{"formula": "rutile TiO₂", "sg": "P4₂/mnm", "xc": "MACE-MPA-0 (machine-learned potential)", "compression modulus [GPa]": 199, "experiment": "bulk modulus 210 GPa (rutile, 298 K)"}
{"formula": "CdZn₆Se₂Te₅", "sg": "R3m", "xc": "Stillinger-Weber (force field)", "remark": "without LO-TO splitting", "maximum zone-center phonon frequency (no LO-TO splitting) [cm-1]": 305}
{"formula": "ScIn₂GaO₆", "sg": "R3", "xc": "MACE-MPA-0 (machine-learned potential)", "compression modulus [GPa]": 164}
{"formula": "Cs6OCl4", "sg": "R-3c", "case": "+2% uniaxial strain along [0001], other dimensions held", "xc": "LDA", "average electron effective mass [m₀]": 0.36}